DFT results

Within r²SCAN, ErAgPb (P-62m) is found to have a reflectivity (450 nm) of 55 %, a reflectivity (550 nm) of 53 %, a reflectivity (633 nm) of 49 % and a reflectivity (650 nm) of 49 %.